Simulation summary

PET-OMAD-S (machine-learned potential) predicts that HfTi3O8 [Cm] (-2.25% (001) biaxial strain, out-of-plane dimension fixed) has an energy relative to the unstrained cell of 16.75 meV/atom and a mean in-plane stress, positive in tension of -8.860 GPa.